crystal  method  z(Ag) − z(top atoms of clean surface) [Å]  Ag off-centering distance [Å]  nearest-neighbor Ag–Ni distance [Å]  Bader charge on Ag [e]  magnetic moment change of the slab [μ_B]  maximum host-atom displacement [Å]
Ag in place of one Ni atom 1.7 Å below the ferromagnetic Ni(100) surface  rev-vdW-DF2  -1.63  0.06  2.51  -0.14  -0.9  0.15